Simulation summary

Within hybrid DFT (HSE06), Al substituting for W in strontium tungsten oxide (SrWO4) (C2/c, no. 15) (1/4 substitution) is found to have a calculated largest eigenvalue gap in the neighborhood of the Fermi level of 2.911 eV, a calculated energy separation between the highest filled and lowest empty states of 0.999 eV, a total magnetic moment per cell of 3 μB and a maximum atom-resolved spin moment of 0.603 μB.